Calculated properties

When an O vacancy with added H near the interface of amorphous HfO2 on amorphous InGaZnO4 (2.4 Å into the amorphous InGaZnO4 from interface 1) is calculated with DFT-HSE06 (remark: one site in one model; shallow levels aren't counted; the passivant doesn't stay bonded at the defect; includes a wider rearrangement of the stack; its depth differs with its charge), the q for E_VBM ≤ E_F ≤ E_CBM in a-InGaZnO4 is 3 e.